Simulation summary

Compound & Symmetry & System & Theory & Result \\
\hline
Cu$_3$S$_2$Se$_2$V & No. 35 & (010) biaxial strain, ε = +2.4% & r²SCAN & distance from selenium to the furthest atom in its first coordination sphere 2.430 Å; strain perpendicular to the (010) plane -1.664 % \\
TiPt3SSe7 & Pm & at 1 GPa & r2SCAN+D3(BJ) & distance from selenium to the furthest atom in its first coordination sphere 2.719 Å; (V − V$_0$)/V$_0$ -3.155 % \\
TaSnSe4 & P2/m & +1.5% uniaxial strain along [001] & PBE+D3(BJ) & distance from selenium to the furthest atom in its first coordination sphere 2.822 Å; average lateral strain -0.475 % \\
ordered MoS$_{1.75}$Se$_{0.25}$ & No. 8 & (100) biaxial strain, ε = -0.8% & r2SCAN+D3(BJ) & distance from selenium to the furthest atom in its first coordination sphere 2.515 Å; strain perpendicular to the (100) plane 0.314 % \\
BiSb$_3$Se$_2$Te$_4$ & No. 8 & (001) biaxial strain, ε = -1.6% & PBEsol & distance from selenium to the furthest atom in its first coordination sphere 3.085 Å; strain perpendicular to the (001) plane 1.364 % \\
BeSeTeZn & No. 25 & (100) biaxial strain, ε = +1.2% & PBE+D3(BJ) & distance from selenium to the furthest atom in its first coordination sphere 2.441 Å; strain perpendicular to the (100) plane -0.247 % \\
NbSe$_8$W$_3$ & No. 44 & - & PBE+D3(BJ) & distance from selenium to the furthest atom in its first coordination sphere 2.583 Å \\
ordered PbSe$_{0.5}$Te$_{0.5}$ & No. 6 & (010) biaxial strain, ε = +1.5% & r²SCAN & distance from selenium to the furthest atom in its first coordination sphere 3.434 Å; strain perpendicular to the (010) plane -0.944 % \\
ordered CdS$_{0.25}$Se$_{0.5}$Te$_{0.25}$ & No. 8 & uniaxial strain ε = -1% along [010] & PBE & distance from selenium to the furthest atom in its first coordination sphere 2.702 Å; average lateral strain 0.338 % \\
ordered Sn$_{0.125}$Ge$_{0.875}$S$_{0.125}$Se$_{0.875}$ & No. 6 & uniaxial strain ε = +0.75% along [001] & rVV10 & distance from selenium to the furthest atom in its first coordination sphere 2.841 Å \\
HfNbSe$_4$ & No. 10 & external pressure of 3 GPa & r2SCAN+D3(BJ) & distance from selenium to the furthest atom in its first coordination sphere 2.631 Å; (V − V$_0$)/V$_0$ -6.417 % \\
FNbSe$_2$ & No. 38 & external pressure of 6 GPa & PBEsol & distance from selenium to the furthest atom in its first coordination sphere 2.453 Å; (V − V$_0$)/V$_0$ -10.69 % \\
CuInSSe & No. 24 & (001) biaxial strain, ε = -4.5% & LDA & distance from selenium to the furthest atom in its first coordination sphere 2.555 Å; strain perpendicular to the (001) plane 5.964 % \\
monoclinic indium monoselenide & - & external pressure of 1.5 GPa & PBE+D3(BJ) & distance from selenium to the furthest atom in its first coordination sphere 2.740 Å; (V − V$_0$)/V$_0$ -4.929 % \\
zinc selenite & No. 61 & uniaxial strain ε = +2.25% along [100] & PBEsol & distance from selenium to the furthest atom in its first coordination sphere 1.754 Å; average lateral strain -0.522 % \\
CuHfNaSe$_3$ & No. 62 & uniaxial strain ε = +3.6% along [001] & PBEsol & distance from selenium to the furthest atom in its first coordination sphere 2.976 Å; average lateral strain -0.958 % \\
Cd3Zn2S3Se2 & Cm & +2.25% uniaxial strain along [001] & r²SCAN & distance from selenium to the furthest atom in its first coordination sphere 2.677 Å; average lateral strain -0.649 % \\
selenium & No. 51 & - & PBEsol & distance from selenium to the furthest atom in its first coordination sphere 2.952 Å \\
ordered Cd$_{0.75}$Zn$_{0.25}$Te$_{0.5}$Se$_{0.5}$ & No. 35 & (010) biaxial strain, ε = +1% & PBE & distance from selenium to the furthest atom in its first coordination sphere 2.742 Å; strain perpendicular to the (010) plane -0.812 % \\
molybdomenite (lead selenite) & - & (001) biaxial strain, ε = +0.8% & rVV10 & distance from selenium to the furthest atom in its first coordination sphere 1.754 Å; strain perpendicular to the (001) plane -0.531 % \\
CFTSe & No. 42 & - & PBE & distance from selenium to the furthest atom in its first coordination sphere 2.670 Å \\
ordered Sn$_{0.5}$Ge$_{0.5}$Se$_{0.125}$Te$_{0.875}$ & No. 8 & (100) biaxial strain, ε = -0.75% & r²SCAN & distance from selenium to the furthest atom in its first coordination sphere 3.354 Å; strain perpendicular to the (100) plane 1.091 % \\
AgLuSe$_2$ & No. 19 & - & r²SCAN & distance from selenium to the furthest atom in its first coordination sphere 2.830 Å \\
ordered WSe$_{1.5}$Te$_{0.5}$ & No. 44 & (010) biaxial strain, ε = -2.4% & PBE+D3(BJ) & distance from selenium to the furthest atom in its first coordination sphere 2.535 Å; strain perpendicular to the (010) plane 0.998 % \\